A surface Ni atom (bonded to 4 Si, and to 2 C of the adsorbate; 0.2 Å above the adsorbate-free surface's top heavy atom) beside intact adsorbed CoCp(CO)2 on bare, unpassivated NiSi(010) (space group No. 62, Pnma setting, b shortest) (at a coverage of 0.89/nm²) was studied in r2SCAN ΔSCF on r2SCAN+rVV10 geometries (remark: its lab check passed, but had no case like this; the thin slab distorts; the surface is metastable, as it has a lower form; partly dissociated, with a bond stretched by over 18%; a bond of the surface opens), where its Ni 2p3/2 relative binding energy (substrate line set to zero) equals -0.64 eV, its initial-state term of ΔE$_{B}$(Ni 2p3/2) relative to the substrate line equals -0.59 eV and its relaxation contribution to the Ni 2p3/2 chemical shift with respect to the substrate peak equals -0.05 eV.